Calculated properties

When Al(CH3)2I(ads) → Al(CH3)2(ads) + I(ads) on Al/Cu-terminated η2-CuAl(001) in the b < c < a axis setting is calculated with harmonic transition-state theory on rev-vdW-DF2 (remark: this method missed its lab check on barriers), the log10 of the forward rate constant in s⁻¹ (200 °C) is 8.7, the log10 of the forward rate constant in s⁻¹ (300 °C) is 9.4, the log10 of the forward rate constant in s⁻¹ (400 °C) is 10.0, the log10 of the backward rate constant in s⁻¹ (300 °C, per site at unit coverages) is 9.4 and the log10 of the reaction probability per collision from the gas (300 °C) is 0.0.
When a N–W defect pair (N_O–W_Hf) in HfZrO4 in Pc (polar orthorhombic phase, Hf and Zr in alternate (001) planes, charge 0, spin 1/2, on the O site with 2 Hf and 1 Zr at a mean 2.11 Å, about C1 symmetry, nucleus: N with 1 W at 1.77 Å, 1 Hf at 2.26 Å and 1 Zr at 2.33 Å, part of the defect, 1.77 Å from the atom with the most spin) is calculated with HSE06, the principal ¹⁴N hyperfine value (smallest in size) is -0.92 MHz, the principal ¹⁴N hyperfine value (middle in size) is -4.24 MHz, the principal ¹⁴N hyperfine value (largest in size) is -7.00 MHz and the core-polarization part of the isotropic ¹⁴N hyperfine coupling is 3.35 MHz.